Simulation summary

r²SCAN predicts that CuLi3H4 (#31) has a m*_DOS (electrons) of 0.88 m_0, a N_C (300 K) of 2.1e+19 cm^-3, an energy difference between the first and second conduction bands of 0.49 eV, a hole effective mass m_p* of 1.2 m_0, a DOS effective mass m*_DOS (holes) of 1.5 m_0 and a N_V (300 K) of 4.4e+19 cm^-3.

r²SCAN predicts that ZnLiNa2Cl5 (#36) has a m*_DOS (electrons) of 0.49 m_0, a N_C (300 K) of 8.6e+18 cm^-3, an energy difference between the first and second conduction bands of 0.78 eV, a hole effective mass m_p* of 3.0 m_0, a DOS effective mass m*_DOS (holes) of 8.2 m_0 and a N_V (300 K) of 5.9e+20 cm^-3.

r²SCAN+rVV10 predicts that C7H7N5S (#15) has a m*_DOS (electrons) of 6.7 m_0, a N_C (300 K) of 4.3e+20 cm^-3, an energy difference between the first and second conduction bands of 0.00 eV, a hole effective mass m_p* of 7.1 m_0, a DOS effective mass m*_DOS (holes) of 6.8 m_0 and a N_V (300 K) of 4.5e+20 cm^-3.

r²SCAN gives PbGaNpO5 (C2/c) a m*_DOS (electrons) of 6.0 m_0, a N_C (300 K) of 3.7e+20 cm^-3, an energy difference from the first conduction band to the next with the same spin of 0.01 eV, an absolute energy difference between the majority- and minority-spin conduction band edges of 0.60 eV, a hole effective mass m_p* of 8.6 m_0 and a DOS effective mass m*_DOS (holes) of 5.3 m_0.

r²SCAN+rVV10 gives TcNa3Cl7 (#8) a m*_DOS (electrons) of 19 m_0, a N_C (300 K) of 2.1e+21 cm^-3, an energy difference from the first conduction band to the next with the same spin of 0.00 eV, a DOS effective mass m*_DOS (holes) of 14 m_0, a N_V (300 K) of 1.2e+21 cm^-3 and an energy separation to the next valence band of the same spin of 0.09 eV.

r²SCAN predicts that RbBe2AsH2 (Cmcm) has a m*_DOS (electrons) of 0.67 m_0, a N_C (300 K) of 1.4e+19 cm^-3, an energy difference between the first and second conduction bands of 0.86 eV, a hole effective mass m_p* of 1.1 m_0, a DOS effective mass m*_DOS (holes) of 1.3 m_0 and a N_V (300 K) of 3.8e+19 cm^-3.

r²SCAN gives LiTaF6 (lithium hexafluorotantalate) (#148) a m*_DOS (electrons) of 34 m_0, a N_C (300 K) of 4.9e+21 cm^-3, an energy difference between the first and second conduction bands of 0.00 eV, a hole effective mass m_p* of 14 m_0, a DOS effective mass m*_DOS (holes) of 28 m_0 and a N_V (300 K) of 3.8e+21 cm^-3.

r²SCAN predicts that Cs3Ca2F7 (I4/mmm) has a m*_DOS (electrons) of 0.53 m_0, a N_C (300 K) of 9.8e+18 cm^-3, an energy difference between the first and second conduction bands of 0.38 eV, a hole effective mass m_p* of 4.5 m_0, a DOS effective mass m*_DOS (holes) of 11 m_0 and a N_V (300 K) of 9.3e+20 cm^-3.

r²SCAN+rVV10 gives ZnAgCl3 (#15) a m*_DOS (electrons) of 0.34 m_0, a N_C (300 K) of 5.1e+18 cm^-3, an energy difference between the first and second conduction bands of 1.76 eV, a hole effective mass m_p* of 6.6 m_0, a DOS effective mass m*_DOS (holes) of 9.9 m_0 and a N_V (300 K) of 7.9e+20 cm^-3.

r²SCAN gives Tl4CdV5O15Cl (P4) a m*_DOS (electrons) of 9.6 m_0, a N_C (300 K) of 7.5e+20 cm^-3, an energy difference between the first and second conduction bands of 1.03 eV, a hole effective mass m_p* of 2.5 m_0, a DOS effective mass m*_DOS (holes) of 4.8 m_0 and a N_V (300 K) of 2.6e+20 cm^-3.

r²SCAN+U+rVV10 gives Rb3TiCl6 (P-1) a m*_DOS (electrons) of 7.5 m_0, a N_C (300 K) of 5.2e+20 cm^-3, an energy difference from the first conduction band to the next with the same spin of 0.00 eV, an absolute energy difference between the majority- and minority-spin conduction band edges of 0.60 eV, a hole effective mass m_p* of 13 m_0 and a DOS effective mass m*_DOS (holes) of 8.8 m_0.

r²SCAN predicts that monoclinic barium disilicate has a m*_DOS (electrons) of 0.48 m_0, a N_C (300 K) of 8.4e+18 cm^-3, an energy difference between the first and second conduction bands of 0.72 eV, a hole effective mass m_p* of 11 m_0, a DOS effective mass m*_DOS (holes) of 6.2 m_0 and a N_V (300 K) of 3.9e+20 cm^-3.

r²SCAN+rVV10 gives ordered AlSb0.5As0.5 (#115) a m*_DOS (electrons) of 0.21 m_0, a N_C (300 K) of 2.4e+18 cm^-3, an energy difference between the first and second conduction bands of 0.87 eV, a hole effective mass m_p* of 0.37 m_0, a DOS effective mass m*_DOS (holes) of 1.1 m_0 and a N_V (300 K) of 2.8e+19 cm^-3.

r²SCAN+rVV10 predicts that C2H24Co2N22O8 (#2) has a m*_DOS (electrons) of 13 m_0, a N_C (300 K) of 1.1e+21 cm^-3, an energy difference between the first and second conduction bands of 0.93 eV, a hole effective mass m_p* of 7.6 m_0, a DOS effective mass m*_DOS (holes) of 7.8 m_0 and a N_V (300 K) of 5.5e+20 cm^-3.

r²SCAN+rVV10 predicts that C15H10BrClO (#2) has a m*_DOS (electrons) of 5.4 m_0, a N_C (300 K) of 3.2e+20 cm^-3, an energy difference between the first and second conduction bands of 0.44 eV, a hole effective mass m_p* of 8.3 m_0, a DOS effective mass m*_DOS (holes) of 5.1 m_0 and a N_V (300 K) of 2.9e+20 cm^-3.

r²SCAN gives Cu2PrNaF8 (#97) a m*_DOS (electrons) of 30 m_0, a N_C (300 K) of 4.1e+21 cm^-3, an energy difference from the first conduction band to the next with the same spin of 0.00 eV, a hole effective mass m_p* of 42 m_0, a DOS effective mass m*_DOS (holes) of 18 m_0 and a N_V (300 K) of 1.9e+21 cm^-3.

r²SCAN+U+rVV10 predicts that RbAg2VBr6 (P1) has a m*_DOS (electrons) of 2.6 m_0, a N_C (300 K) of 1e+20 cm^-3, an energy difference from the first conduction band to the next with the same spin of 1.18 eV, an absolute energy difference between the majority- and minority-spin conduction band edges of 1.36 eV, a hole effective mass m_p* of 1.3 m_0 and a DOS effective mass m*_DOS (holes) of 1.7 m_0.

r²SCAN predicts that Cs3EuF7 (Cm) has a m*_DOS (electrons) of 12 m_0, a N_C (300 K) of 9.9e+20 cm^-3, an energy difference from the first conduction band to the next with the same spin of 0.20 eV, an absolute energy difference between the majority- and minority-spin conduction band edges of 3.82 eV, a hole effective mass m_p* of 13 m_0 and a DOS effective mass m*_DOS (holes) of 9.7 m_0.

r²SCAN+rVV10 gives BiLa2Tl3S6 (#12) a m*_DOS (electrons) of 0.34 m_0, a N_C (300 K) of 5.1e+18 cm^-3, an energy difference between the first and second conduction bands of 0.71 eV, a hole effective mass m_p* of 0.58 m_0, a DOS effective mass m*_DOS (holes) of 0.58 m_0 and a N_V (300 K) of 1.1e+19 cm^-3.

r²SCAN+rVV10 gives Tl2Hg3Se4 (C2/c) a m*_DOS (electrons) of 0.22 m_0, a N_C (300 K) of 2.6e+18 cm^-3, an energy difference between the first and second conduction bands of 0.88 eV, a hole effective mass m_p* of 1.0 m_0, a DOS effective mass m*_DOS (holes) of 3.2 m_0 and a N_V (300 K) of 1.4e+20 cm^-3.

r²SCAN gives PtK2RbO2 (#58) a m*_DOS (electrons) of 5.7 m_0, a N_C (300 K) of 3.4e+20 cm^-3, an energy difference from the first conduction band to the next with the same spin of 0.00 eV, an absolute energy difference between the majority- and minority-spin conduction band edges of 1.36 eV, a hole effective mass m_p* of 10 m_0 and a DOS effective mass m*_DOS (holes) of 9.0 m_0.

r²SCAN gives GaF3 (gallium trifluoride) (#227) a m*_DOS (electrons) of 0.53 m_0, a N_C (300 K) of 9.6e+18 cm^-3, an energy difference between the first and second conduction bands of 4.23 eV, a hole effective mass m_p* of 8.6 m_0, a DOS effective mass m*_DOS (holes) of 22 m_0 and a N_V (300 K) of 2.6e+21 cm^-3.

r²SCAN+U gives CrLi3Cl6 (#148) a m*_DOS (electrons) of 8.7 m_0, a N_C (300 K) of 6.4e+20 cm^-3, an energy difference from the first conduction band to the next with the same spin of 0.00 eV, an absolute energy difference between the majority- and minority-spin conduction band edges of 1.31 eV, a hole effective mass m_p* of 7.7 m_0 and a DOS effective mass m*_DOS (holes) of 11 m_0.

r²SCAN gives TcK2RbO4 (#121) a m*_DOS (electrons) of 2.0 m_0, a N_C (300 K) of 7.4e+19 cm^-3, an energy difference between the first and second conduction bands of 0.77 eV, a hole effective mass m_p* of 9.8 m_0, a DOS effective mass m*_DOS (holes) of 14 m_0 and a N_V (300 K) of 1.3e+21 cm^-3.